Task: estimate the rev-vdW-DF2 result for an ordered monolayer of the amine C12H27N (R-NH2 → RNH2*, R = dodecyl) on bare rutile TiO2(110) (remark: this kind of calculation missed its lab check; sensitive to the slab's thickness; at one density or more, not every molecule is bonded to the surface).
Answer: packing density with the lowest energy per molecule (out of 2.61, 3.49 and 5.23) 2.61 molecules/nm²

Task: estimate the r²SCAN+rVV10 result for the reaction Zn* + 2 Cl* + SMe2(g) → Zn vacancy + ZnCl2(SMe2)(g) at a top Zn atom (originally bonded to 4 Cl) on δ-ZnCl2(100) surface (1.82 nm² supercell) (remark: not checked against measurements).
Answer: overall reaction energy per atom removed 1.70 eV

Q: What does r²SCAN+rVV10//rev-vdW-DF2 give for H2O on Ru(10-15) precovered with 1.8 ethylbenzene molecules per nm² (1.69 nm² cell, PhEt: ethylbenzene) (remark: the same calculation in rev-vdW-DF2 missed its lab check on clean surfaces)?
A: The adsorption energy (negative if bound) is -0.73 eV.

Q: What does DFT-HSE06 give for a vacancy on the Ga sublattice adjacent to In substituting for Ga (V_{Ga}–In_{Ga}) in gallium mononitride (N↑ − N↓ equivalent to 2 μB at q = -1 and 1 μB at q = -2, higher-lying local minimum at q = -2) (remark: such values missed their lab check)?
A: The emission width at 0 K (hole capture at charge -2) is 0.34 eV.

Task: estimate the r²SCAN on PBEsol geometries result for randomly placed Mo atoms on Si sites in MoSi2 (space group I4/mmm) (12.2 per 100 lattice sites, or 18% of the Si sites, begun with parallel moments) (remark: a cell changed shape, which a film might not allow; this functional tends to overestimate metals' moments; relaxed without spin).
Answer: mean size of an atom's magnetic moment 0.00 μB and largest size of an atom's magnetic moment 0.00 μB

Task: estimate the HSE06-D3//r²SCAN+rVV10 result for atomic N adsorbed on α-quartz SiO2(10-10) with 7.6 vicinal silanols per nm² (0.76/nm² coverage) (remark: the same calculation in r2SCAN+rVV10 missed its lab check; at best metastable, as a reacted form is lower in r2SCAN+rVV10; a bond of the surface opens).
Answer: adsorption energy (negative if bound) -0.27 eV and adsorption energy (against half a free N2 molecule) 4.64 eV

Task: estimate the DFT-r2SCAN result for an O atom (bonded to 2 In and 2 Zn; 3.31 Å from the defect) at interstitial H (charge -1; as a hydroxyl; nearest metals Zn at 2.4 Å, In at 2.5 Å, Zn at 2.6 Å, In at 2.8 Å and In at 3.1 Å) in amorphous oxide of In and Zn in the atomic ratio 2:1 (remark: such values missed their lab check; a learned potential made the glass; metals trap two of the electrons, and in HSE06 such forms are almost never as stable as charge +1; includes a lasting rearrangement of the glass).
Answer: quadrupole coupling C_Q of ¹⁷O 2.29 MHz and field-gradient asymmetry η 0.54

Q: What does rev-vdW-DF2//r²SCAN+rVV10 give for acetic acid adsorbed on bare α-Al2O3(1-102) (coverage 0.82 per nm², reacted: split into C2H3O2 (on Al) and H (on O), 1 O-H bond opened) (remark: other products may be lower)?
A: The reactive adsorption energy from the gas (negative if exothermic) is -2.83 eV.

Task: estimate the rev-vdW-DF2 result for the reaction RhCl3* → RhCl2* + Cl* on Al/Rh-terminated RhAl(110) precovered with 3.0 CH3CH(CH2)CH3 per nm² (1.01 nm² cell) (remark: this method missed its lab check on clean surfaces' barriers; the layer rearranges into a higher form than its reference, and a lower one may exist).
Answer: energy of the transition state relative to the gas-phase reactant -4.46 eV and energy of the transition state less that on the clean surface, both relative to the gas 0.11 eV

Q: What does r²SCAN on r²SCAN+rVV10 geometries give for a free-standing (111) slab of nonpolar orthorhombic (Pbcn) Hf0.5Zr0.5O2 with 2 cation layers (pristine surface, alternating planes of hafnium and zirconium, indexed using lattice parameters 4.9, 5.7 and 5.2 Å) (remark: not checked against measurements; it may have no barrier to the lower form; only metastable)?
A: The surface energy (mean of both faces) is 1.4 J/m2 and the magnitude of the difference between its faces' vacuum levels is 0.21 eV.

Q: What does optB86b-vdW give for an AP-stacked CdCl2-on-HfSe2 bilayer at 50% of the way from AbC AcB to AbC BaC stacking (bottom-up stacking notation, uppercase anions, strained into a commensurate 1×1 cell) (remark: not checked against measurements; sensitive to the choice of valence shells)?
A: The energy relative to AbC AcB stacking is 16.58 meV per unit cell and the interlayer spacing between the facing atomic planes is 3.182 Å.

Task: estimate the HSE06 on r²SCAN+rVV10 geometries result for an α-In2Se3-type monolayer of GaInSe3 (Se-Ga-Se-In-Se from the bottom) (the polar form is the one with its fourfold metal below, in the reversed form with its fourfold metal above, on the polar form's lattice) (remark: not checked against measurements).
Answer: valence band maximum relative to the vacuum above (at 0.38 of the way from Γ to M) -5.661 eV and conduction band minimum relative to the vacuum above (at Γ) -3.824 eV